GaCuTiSc [F-43m] / r2SCAN / mean net atomic charge of Sc from Bader analysis: 1.46 e / mean net atomic charge of Ti from Bader analysis: 1.07 e / mean net atomic charge of Cu from Bader analysis: -1.06 e / mean net atomic charge of Ga from Bader analysis: -1.47 e
MnNbOF5·4H2O [P21] / r2SCAN+U+rVV10 / mean net atomic charge of Mn from Bader analysis: 1.63 e / mean net atomic charge of Nb from Bader analysis: 3.01 e / mean net atomic charge of O from Bader analysis: -1.20 e / mean net atomic charge of H from Bader analysis: 0.63 e / mean net atomic charge of F from Bader analysis: -0.74 e
C11H16Cl4 [P21] / r2SCAN+rVV10 / mean net atomic charge of C from Bader analysis: 0.05 e / mean net atomic charge of H from Bader analysis: 0.03 e / mean net atomic charge of Cl from Bader analysis: -0.24 e
NbLiO3 [Amm2] / r2SCAN / mean net atomic charge of Li from Bader analysis: 0.92 e / mean net atomic charge of Nb from Bader analysis: 2.87 e / mean net atomic charge of O from Bader analysis: -1.26 e
PdHf2P2 [P63/mmc] / r2SCAN / mean net atomic charge of Hf from Bader analysis: 1.77 e / mean net atomic charge of Pd from Bader analysis: -0.77 e / mean net atomic charge of P from Bader analysis: -1.38 e
Pt2Rh3Co2 [Cmmm] / r2SCAN / mean net atomic charge of Co from Bader analysis: 0.52 e / mean net atomic charge of Rh from Bader analysis: -0.13 e / mean net atomic charge of Pt from Bader analysis: -0.32 e
Cr2TlRb3O8 [P-3m1] / r2SCAN / mean net atomic charge of Rb from Bader analysis: 0.89 e / mean net atomic charge of Tl from Bader analysis: 0.85 e / mean net atomic charge of Cr from Bader analysis: 2.16 e / mean net atomic charge of O from Bader analysis: -0.98 e
ordered SnTe0.5Se1.5 [Pmn21] / r2SCAN+rVV10 / mean net atomic charge of Sn from Bader analysis: 1.24 e / mean net atomic charge of Te from Bader analysis: -0.40 e / mean net atomic charge of Se from Bader analysis: -0.69 e
ScAg2TlF6 [R-3] / r2SCAN / mean net atomic charge of Tl from Bader analysis: 0.90 e / mean net atomic charge of Ag from Bader analysis: 0.78 e / mean net atomic charge of Sc from Bader analysis: 2.24 e / mean net atomic charge of F from Bader analysis: -0.78 e
Mn3Sb5O9I3 [P-1] / r2SCAN+U+rVV10 / mean net atomic charge of Mn from Bader analysis: 1.49 e / mean net atomic charge of Sb from Bader analysis: 1.88 e / mean net atomic charge of O from Bader analysis: -1.33 e / mean net atomic charge of I from Bader analysis: -0.62 e
SnAg3Br2F6 [C2/m] / r2SCAN / mean net atomic charge of Ag from Bader analysis: 0.78 e / mean net atomic charge of Sn from Bader analysis: 2.82 e / mean net atomic charge of Br from Bader analysis: -0.32 e / mean net atomic charge of F from Bader analysis: -0.75 e
K3Ag2MnCl9 [P-3m1] / r2SCAN+U+rVV10 / mean net atomic charge of K from Bader analysis: 0.90 e / mean net atomic charge of Ag from Bader analysis: 0.81 e / mean net atomic charge of Mn from Bader analysis: 1.52 e / mean net atomic charge of Cl from Bader analysis: -0.65 e
ZnAgCu [P4/nmm] / r2SCAN / mean net atomic charge of Cu from Bader analysis: -0.11 e / mean net atomic charge of Ag from Bader analysis: -0.14 e / mean net atomic charge of Zn from Bader analysis: 0.24 e
NbKRbCl6 [P-31c] / r2SCAN+rVV10 / mean net atomic charge of Rb from Bader analysis: 0.88 e / mean net atomic charge of K from Bader analysis: 0.87 e / mean net atomic charge of Nb from Bader analysis: 2.22 e / mean net atomic charge of Cl from Bader analysis: -0.66 e
Na2Sn3Te6 [C2/m] / r2SCAN+rVV10 / mean net atomic charge of Na from Bader analysis: 0.83 e / mean net atomic charge of Sn from Bader analysis: 0.86 e / mean net atomic charge of Te from Bader analysis: -0.71 e
Ce2CsBr7 [Pnma] / r2SCAN+U / mean net atomic charge of Cs from Bader analysis: 0.88 e / mean net atomic charge of Ce from Bader analysis: 2.00 e / mean net atomic charge of Br from Bader analysis: -0.70 e